DFT results

## Y2RhIrSi4 (Amm2)
r2SCAN results
remark: metallic, and in good metals electrons carry most of the heat
ratio of bulk modulus to shear modulus: 3.16
longitudinal acoustic velocity: 5.34 km s⁻¹
vt: 2.52 km s⁻¹
mean sound speed: 2.84 km s⁻¹
Debye temperature: 324 K
minimal lattice thermal conductivity (k_min): 0.85 W/(m K)

## BaEr2Se4 (Pnma)
r²SCAN+rVV10 results
ratio of bulk modulus to shear modulus: 1.84
longitudinal acoustic velocity: 3.92 km s⁻¹
vt: 2.20 km s⁻¹
mean sound speed: 2.45 km s⁻¹
Debye temperature: 240 K
minimal lattice thermal conductivity (k_min): 0.50 W/(m K)

## Sc4Pd5Au (C2/m)
r2SCAN results
remark: metallic, and in good metals electrons carry most of the heat
ratio of bulk modulus to shear modulus: 4.97
longitudinal acoustic velocity: 4.27 km s⁻¹
vt: 1.70 km s⁻¹
mean sound speed: 1.93 km s⁻¹
Debye temperature: 222 K
minimal lattice thermal conductivity (k_min): 0.64 W/(m K)

## Sr4SeS3 (C2/m)
r²SCAN+rVV10 results
ratio of bulk modulus to shear modulus: 1.51
longitudinal acoustic velocity: 5.02 km s⁻¹
vt: 2.98 km s⁻¹
mean sound speed: 3.30 km s⁻¹
Debye temperature: 324 K
minimal lattice thermal conductivity (k_min): 0.66 W/(m K)